| crystal | system | functional | remark | IR intensity per cell with the field normal to the surface [km/mol] |
|---|---|---|---|---|
| bare Ru(0001) surface | band of the symmetric B-Cl stretch of Cl bonded to B and Ru (mixed with the motion of the slab's own bonds; skeletal bend at Ru bonded to B, Cl and 9 Ru; one mode per cell) at the reacting site after the step BCl3 → BCl2* + Cl*, cell covering 1.0 square nanometres | PBEsol | not checked against measurements; the product may have lower forms | 2.0 |